First-principles data

Crystal; Functional; Remark; Shortest Al-Ru distance (adsorbate Al, surface Ru) [angstrom]; Shortest Cl-Ru distance (adsorbate Cl, surface Ru) [angstrom]; Internal Al-C bond length of the adsorbate [angstrom]; Internal C-H bond length of the adsorbate [angstrom]; Internal Al-Cl bond length of the adsorbate [angstrom]
Al(CH3)Cl on the (0001) surface of ruthenium; rev-vdW-DF2; some starts fell apart, so it may be short-lived; 2.56; 2.47; 1.96; 1.10; 2.33